Computed values

Calculations on tetragonal Cd2O6Sn3Zn (P4mm) with rev-vdW-DF2 yield a volume of 17 Å³ per atom. Calculations on monoclinic AgO2PS2Zn (C2) with PBEsol yield a hole mass (harmonic mean over directions) of 0.943 m_e. Calculations on ε-ditungsten carbide (-1% biaxial strain in the (11-20) plane) with r2SCAN yield a reflectance at 589 nm of 51.25 %, a refractive index at 589 nm of 3.376, an extinction coefficient at 589 nm of 2.924, a refractive index at 193 nm of 2.195 and an extinction coefficient at 193 nm of 2.241. With HSE06, we obtain for triclinic Cd2GeP3SbSi (P1) a calculated smallest direct gap of 1.394 eV. With HISS, we obtain for Fe2Pd3Ni3 (Pmmm) a net moment of 1.3 μB per atom. With HSE06, we obtain for orthorhombic BiO2SeY (Cmcm) (+2.4% biaxial strain in the (100) plane, other dimensions held) a calculated band gap of 2.1 eV. With r2SCAN, we obtain for rhombohedral As3Ga6InP4 (R3m) an energy of formation of -0.5 eV per atom. Calculations on tetragonal AlGaSe2 (I4/mcm) with MN12-SX yield a calculated smallest direct gap of 1.289 eV. Calculations on rhombohedral Bi2MgSn2 (R-3m) with LDA (VWN) yield a density of states within about 0.2 eV of the Fermi level of 0.348 states/eV per atom. With LDA, we obtain for Ti5Si (Cmmm) a calculated band gap of 0.0 eV. With LDA, we obtain for orthorhombic Pb3STe2 (Immm) a calculated band gap of 0.4 eV. Calculations on orthorhombic In5N2Sb3 (Imm2) (+1.6% uniaxial strain along [010]) with LDA yield a calculated band gap of 0.0 eV. Calculations on monoclinic As2BGa (Cm) with HSE06@PBE yield a calculated smallest direct gap of 1.008 eV. Calculations on monoclinic arsenic pentachloride (AsCl5) (C2/m) (at 1.5 GPa) with HSE06+D3 yield a calculated smallest direct gap of 2.375 eV. With r2SCAN, we obtain for orthorhombic silver zinc tin sulfide (Ag2ZnSnS4) (Ama2) a calculated band gap of 0.4 eV. With r2SCAN, we obtain for tetragonal Al2CoCuPt2Ti2 (P-4m2) (+3% shear strain between [001] and [100]) (remark: not the ground state) a density of states within about 0.2 eV of the Fermi level of 0.277 states/eV per atom, a spin polarisation near the Fermi level of 11.47 % and a largest spin moment on one atom of 1.710 μB.